amorphous-phase InGaZnO4, Zn atom (bonded to 4 O; 3.67 Å from the defect) at interstitial H (charge -1; as H on metal; nearest metals Zn at 1.7 Å, Ga at 1.7 Å, Zn at 2.7 Å, Ga at 3.2 Å and Ga at 3.2 Å); LAK on r²SCAN geometries (remark: such values missed their lab check; a learned potential made the glass; usually not the lowest form at this charge); C_Q(⁶⁷Zn) 35.6 MHz